{"formula": "SnSi5C6", "sg": "P3m1", "case": "neutral Sn vacancy, 48-atom cell", "xc": "PBEsol", "average outward movement of the atoms coordinating the defect site [Å]": -0.062, "largest displacement magnitude among host-lattice atoms [Å]": 0.166}
{"formula": "ordered Cd0.5Zn0.5Te", "sg": "P3m1", "case": "neutral Cd-on-Zn antisite defect, 36-atom cell", "xc": "r²SCAN", "average outward movement of the atoms coordinating the defect site [Å]": 0.144, "largest displacement magnitude among host-lattice atoms [Å]": 0.150}
{"formula": "ordered Sn0.25Ge0.75", "sg": "Fmm2", "case": "neutral Ge vacancy (next to 3 Ge and 1 Sn), 32-atom cell", "xc": "r²SCAN", "remark": "doubtful: the result may have an error that comes from the set-up or the analysis", "average outward movement of the atoms coordinating the defect site [Å]": -0.608, "largest displacement magnitude among host-lattice atoms [Å]": 2.267}
{"formula": "ZrN", "sg": "I4/mmm", "case": "neutral Zr vacancy, under -3% of biaxial strain in the (001) plane, 32-atom cell", "xc": "PBE", "average outward movement of the atoms coordinating the defect site [Å]": 0.042, "largest displacement magnitude among host-lattice atoms [Å]": 0.092}
{"formula": "ordered Ge0.5Si2.5N4", "sg": "I-4", "case": "neutral Si vacancy (site 1 of 2), 28-atom cell", "xc": "PBEsol", "average outward movement of the atoms coordinating the defect site [Å]": 0.108, "largest displacement magnitude among host-lattice atoms [Å]": 0.190}
{"formula": "Ga6PSb5", "sg": "P1", "case": "neutral Ga-on-Sb antisite defect (site 5 of 5), 24-atom cell", "xc": "LDA", "average outward movement of the atoms coordinating the defect site [Å]": -0.166, "largest displacement magnitude among host-lattice atoms [Å]": 0.195}
{"formula": "PbSi4Ge5", "sg": "Cm", "case": "neutral Pb-on-Si antisite defect (site 4 of 4), 30-atom cell", "xc": "PBEsol", "average outward movement of the atoms coordinating the defect site [Å]": 0.229, "largest displacement magnitude among host-lattice atoms [Å]": 0.231}
{"formula": "MnZnTe2", "sg": "R3m", "case": "neutral Te vacancy (next to 3 Mn and 1 Zn), 28-atom cell", "xc": "PBEsol", "remark": "not the ground state", "average outward movement of the atoms coordinating the defect site [Å]": -0.594, "largest displacement magnitude among host-lattice atoms [Å]": 1.039}
{"formula": "Ta4MnS8", "sg": "P6_3/mmc", "case": "neutral Ta vacancy (site 2 of 2), 26-atom cell", "xc": "PBE", "average outward movement of the atoms coordinating the defect site [Å]": 0.077, "largest displacement magnitude among host-lattice atoms [Å]": 0.191}
{"formula": "TiVSi4", "sg": "P2/c", "case": "neutral Ti vacancy, 24-atom cell", "xc": "LDA", "average outward movement of the atoms coordinating the defect site [Å]": -0.040, "largest displacement magnitude among host-lattice atoms [Å]": 0.135}
{"formula": "NbWS3Te", "sg": "P3m1", "case": "neutral W vacancy, 24-atom cell", "xc": "PBE+D3(BJ)", "average outward movement of the atoms coordinating the defect site [Å]": 0.023, "largest displacement magnitude among host-lattice atoms [Å]": 0.087}
{"formula": "ordered Mg2Hf0.5Zr0.5O4", "sg": "C2/m", "case": "neutral Hf-on-Mg antisite defect (6-fold site), 28-atom cell", "xc": "r²SCAN", "average outward movement of the atoms coordinating the defect site [Å]": 0.006, "largest displacement magnitude among host-lattice atoms [Å]": 0.167}
{"formula": "WNbSi4", "sg": "C2/m", "case": "neutral Si-on-W antisite defect, 36-atom cell", "xc": "PBE", "average outward movement of the atoms coordinating the defect site [Å]": 0.072, "largest displacement magnitude among host-lattice atoms [Å]": 0.096}
{"formula": "TiAl3", "sg": "C2/m", "case": "neutral Ti-on-Al antisite defect (next to 7 Al and 5 Ti), 24-atom cell", "xc": "r²SCAN", "average outward movement of the atoms coordinating the defect site [Å]": 0.012, "largest displacement magnitude among host-lattice atoms [Å]": 0.108}
{"formula": "YAl3O6", "sg": "R3", "case": "neutral Al vacancy (site 1 of 3), 40-atom cell", "xc": "LDA", "average outward movement of the atoms coordinating the defect site [Å]": 0.162, "largest displacement magnitude among host-lattice atoms [Å]": 0.649}
{"formula": "NbW2MoS8", "sg": "Pmm2", "case": "neutral S vacancy (next to 1 Mo and 2 W), 24-atom cell", "xc": "PBE+D3(BJ)", "average outward movement of the atoms coordinating the defect site [Å]": -0.030, "largest displacement magnitude among host-lattice atoms [Å]": 0.043}
{"formula": "Hf2Zr3MoN6", "sg": "Pm", "case": "neutral Hf-on-Zr antisite defect (site 3 of 3), 24-atom cell", "xc": "PBEsol", "average outward movement of the atoms coordinating the defect site [Å]": -0.021, "largest displacement magnitude among host-lattice atoms [Å]": 0.022}
{"formula": "IrPt7", "sg": "Cmmm", "case": "neutral Ir vacancy, 32-atom cell", "xc": "PBEsol", "average outward movement of the atoms coordinating the defect site [Å]": -0.034, "largest displacement magnitude among host-lattice atoms [Å]": 0.056}
{"formula": "YIn2N3", "sg": "P-3m1", "case": "neutral Y vacancy, 24-atom cell", "xc": "PBEsol", "average outward movement of the atoms coordinating the defect site [Å]": 0.134, "largest displacement magnitude among host-lattice atoms [Å]": 0.138}
{"formula": "HfTi2WSi8", "sg": "Pm", "case": "neutral Si vacancy (site 3 of 8), 24-atom cell", "xc": "LDA", "average outward movement of the atoms coordinating the defect site [Å]": -0.041, "largest displacement magnitude among host-lattice atoms [Å]": 0.203}
{"formula": "WTiSi2", "sg": "Imm2", "case": "neutral Ti vacancy, 32-atom cell", "xc": "PBE", "average outward movement of the atoms coordinating the defect site [Å]": -0.067, "largest displacement magnitude among host-lattice atoms [Å]": 0.120}
{"formula": "In3GaP2As2", "sg": "Pm", "case": "neutral As vacancy (next to 1 Ga and 3 In), 32-atom cell", "xc": "PBEsol", "average outward movement of the atoms coordinating the defect site [Å]": -0.180, "largest displacement magnitude among host-lattice atoms [Å]": 0.741}
{"formula": "beta-Li3PO4", "case": "neutral P vacancy, 32-atom cell", "xc": "PBE", "average outward movement of the atoms coordinating the defect site [Å]": -0.138, "largest displacement magnitude among host-lattice atoms [Å]": 0.362}
{"formula": "TiNb2Mo2N5", "sg": "P3m1", "case": "neutral Nb vacancy (site 2 of 2), 40-atom cell", "xc": "PBE", "average outward movement of the atoms coordinating the defect site [Å]": 0.068, "largest displacement magnitude among host-lattice atoms [Å]": 0.089}
{"formula": "MgZn4O5", "sg": "R3m", "case": "neutral Zn vacancy (site 4 of 4), 30-atom cell", "xc": "PBEsol", "average outward movement of the atoms coordinating the defect site [Å]": 0.222, "largest displacement magnitude among host-lattice atoms [Å]": 0.247}
{"formula": "GaSe", "sg": "P-6m2", "case": "neutral Ga vacancy (site 2 of 2), 32-atom cell", "xc": "PBE+D3(BJ)", "average outward movement of the atoms coordinating the defect site [Å]": -0.589, "largest displacement magnitude among host-lattice atoms [Å]": 1.183}
{"formula": "ordered In0.5Al0.5P0.5Sb0.5", "sg": "Pmm2", "case": "neutral Al-on-In antisite defect, 32-atom cell", "xc": "PBE", "average outward movement of the atoms coordinating the defect site [Å]": -0.143, "largest displacement magnitude among host-lattice atoms [Å]": 0.147}
{"formula": "Sr2NbTiO6", "sg": "P4/mmm", "case": "neutral Sr vacancy, 30-atom cell", "xc": "PBEsol", "average outward movement of the atoms coordinating the defect site [Å]": 0.079, "largest displacement magnitude among host-lattice atoms [Å]": 0.106}
{"formula": "ordered Sb2Se1.5Te1.5", "sg": "P-1", "case": "neutral Se vacancy (3-fold site), 30-atom cell", "xc": "PBEsol", "average outward movement of the atoms coordinating the defect site [Å]": -0.145, "largest displacement magnitude among host-lattice atoms [Å]": 0.579}
{"formula": "Mg3P2", "sg": "P-3m1", "case": "neutral Mg vacancy (4-fold site), 30-atom cell", "xc": "PBEsol", "average outward movement of the atoms coordinating the defect site [Å]": 0.092, "largest displacement magnitude among host-lattice atoms [Å]": 0.342}
{"formula": "W3MoS8", "sg": "Pmm2", "case": "neutral S vacancy (site 3 of 4), 24-atom cell", "xc": "r2SCAN+D3(BJ)", "average outward movement of the atoms coordinating the defect site [Å]": -0.043, "largest displacement magnitude among host-lattice atoms [Å]": 0.049}
{"formula": "Ti2AlCu", "sg": "P4/mmm", "case": "neutral Ti-on-Cu antisite defect, 32-atom cell", "xc": "PBEsol", "average outward movement of the atoms coordinating the defect site [Å]": 0.044, "largest displacement magnitude among host-lattice atoms [Å]": 0.071}